compound, symmetry, theory, remark, net magnetic moment μ [Bohr magnetons per atom]
NiPd3, P63/mmc, DFT-r2SCAN, -, 0.5
TiPtF₇, P1̄, r2SCAN+rVV10, -, 0.0
Ru₇La₃, Pnma, DFT-PBEsol, -, 0.0
Fe₆Ba₂O₁₁, P321, r2SCAN+U, -, 0.0
TiAl₂Te₅, C2/m, r2SCAN+rVV10, the magnetic order is undecided, 0.0
C15b Ni₄MgY, -, DFT-r2SCAN, the magnetic order is undecided, 0.1
TiZr₂O₆, P2₁/c, DFT-r2SCAN, -, 0.0
GeRu2O5, Pmn21, DFT-r2SCAN, -, 0.0